amorphous SiO2 surface with an OH density of 4.1 nm⁻², reaction O-H* + Ru(EtCp)2 → O-Ru(EtCp)* + EtCpH (Ru(EtCp)2 = bis(ethylcyclopentadienyl)ruthenium) at a full inhibitor layer of butyltrihydroxysilane (bound by Si(nBu)(OH)3 + H* → SiC4H11O2* + H2O; 2.8 per nm²), in-plane cell area 1.45 nm², pressure of the gas 10 Pa
functional: transition-state theory on rev-vdW-DF2//r2SCAN+rVV10
remark: not checked against measurements; from a constrained structure, not a true saddle; one patch of a glass that a learned potential made; the slab has a lower form; with estimated vibrations
log10 of the forward rate constant from the adsorbed state (s⁻¹) at 250 °C: -18.6